DFT results

r²SCAN predicts that Au6ZrY2 in C2/m, No. 12 has an average interband ε₂ between 800 and 2500 nm of 36. r²SCAN gives CuPd2Y4 in R-3m, No. 166 an average interband ε₂ between 800 and 2500 nm of 41. r²SCAN gives Pd2LaGeSi in I4mm, No. 107 a shear elastic modulus of 51.2 GPa, a tensile modulus of 135 GPa, a Poisson's ratio of 0.31, a calculated density of 7.97 g cm⁻³, a bulk modulus B of 120 GPa and a universal anisotropy factor AU of 0.25. r2SCAN+U predicts that GaMnMgO4 in P4_122, No. 91 has an effective mass of holes in the c direction of 32 m_e. r²SCAN gives Pt3PdCs2O6 in R-3m, No. 166 an energy separation between the two highest valence bands of 0.00 eV. r²SCAN gives Zn4Sc in I4/mmm, No. 139 a mean Bader effective charge QB of Sc of 1.56 e and a mean Bader effective charge QB of Zn of -0.39 e. r²SCAN gives Au3PdY2Ge4 in P-4m2, No. 115 a number of 4s electrons per germanium atom in filled states of 1.5, a germanium 4s band centre (filled states only, Fermi level at zero) of -8.94 eV, a number of 4p electrons per germanium atom in filled states of 3.0 and a germanium 4p band centre (filled states only, Fermi level at zero) of -3.77 eV. r²SCAN gives Ga2IrCa8 in C2/m, No. 12 a minimum calcium–iridium bond distance d_min of 2.95 angstrom and a minimum calcium–gallium bond distance d_min of 3.06 angstrom.